DFT results

- Mo(110) (clean surface), N atom (bonded to 2 C and Ta) of intact adsorbed Ta(NtBu)(NEt2)3, coverage 0.65 per nm²: r²SCAN+rVV10 N-C bond length (min) 1.45 Å, largest bonded N–C distance 1.46 Å, d(N–Ta) 2.03 Å, height above the topmost non-hydrogen atom of the adsorbate-free surface 3.8 Å